DFT (PBEsol) predicts that the (11-20) surface of PdZnAl4 (R-3m) (6.2 Å film) has a work function of 4.51 eV.
r2SCAN+SOC gives the (001) surface of Hf2ZrMoPb2 (Immm) (15.1 Å film) a work function of 4.08 eV.